1. a-InGaZnO4 cooled at a rate of 3 × 10¹² K/s, O atom (bonded to 1 In and 3 Ga; 2.74 Å from the defect) at an O vacancy holding two H (charge +2; as one H on metal and a hydroxyl; the missing O was bonded to 3 In and 1 Zn; nearest metals In at 2.1 Å, In at 2.1 Å, In at 2.6 Å, Zn at 2.7 Å and Ga at 3.2 Å): r2SCAN (remark: such values missed their lab check; a learned potential made the glass) C_Q(¹⁷O) 1.90 MHz, quadrupole asymmetry parameter η 0.61